Task: estimate the PBEsol on HSE06 geometries result for substitutional Se on the O site in baddeleyite-type HfO2 (charge -1, spin 1/2, on the O site with 3 Hf at a mean 2.08 Å, about C1 symmetry, nucleus: O with 4 Hf at 2.13 to 2.27 Å, 2.13 Å from the atom with the most spin).
Answer: isotropic ¹⁷O hyperfine coupling a 1.93 MHz, axial ¹⁷O hyperfine coupling b (A∥ = a + 2b) -5.43 MHz, quadrupole coupling eQVzz/h of ¹⁷O -0.31 MHz and net spin on the atom (in its Voronoi cell) 0.068 electrons

Task: estimate the DD-PBE0 on HSE06 geometries result for Ge on Y's site next to Zr on Y's site in cubic Y2O3 (Ia-3) (charge +1, spin 1/2, on the Y site with 6 O at a mean 2.28 Å and the Y site with 6 O at a mean 2.28 Å, about C1 symmetry, nucleus: O with 3 Y at 2.23 to 2.26 Å and 1 Ge at 2.46 Å, 2.46 Å from the atom with the most spin) (remark: this charge is never the stable one).
Answer: isotropic ¹⁷O hyperfine coupling a -51.6 MHz, axial ¹⁷O hyperfine coupling b (A∥ = a + 2b) -14.3 MHz, quadrupole coupling eQVzz/h of ¹⁷O -1.46 MHz and net spin on the atom (in its Voronoi cell) 0.096 electrons

Q: What does PBEsol on HSE06 geometries give for substitutional Rh on the Al site in corundum (Al2O3) (charge -2, spin 1, about C3 symmetry, nucleus: O with 3 Al at 1.76 to 1.88 Å and 1 Rh at 2.13 Å, 2.13 Å from the atom with the most spin, mean of 3 alike)?
A: The isotropic ¹⁷O hyperfine coupling a is -22.5 MHz, the axial ¹⁷O hyperfine coupling b (A∥ = a + 2b) is -5.46 MHz, the quadrupole coupling eQVzz/h of ¹⁷O is 1.81 MHz and the net spin on the atom (in its Voronoi cell) is 0.065 electrons.

Q: What does DD-PBE0 on HSE06 geometries give for a Nb–Cl defect pair (Nb_Zr–Cl_O) in monoclinic ZrO2 (P21/c) (charge +1, spin 1/2, on the O site with 3 Zr at a mean 2.09 Å, about C1 symmetry, nucleus: O with 1 Nb at 2.10 Å and 3 Zr at 2.17 to 2.27 Å, 2.1 Å from the atom with the most spin)?
A: The isotropic ¹⁷O hyperfine coupling a is -2.19 MHz, the axial ¹⁷O hyperfine coupling b (A∥ = a + 2b) is -3.70 MHz, the quadrupole coupling eQVzz/h of ¹⁷O is 1.05 MHz and the net spin on the atom (in its Voronoi cell) is 0.025 electrons.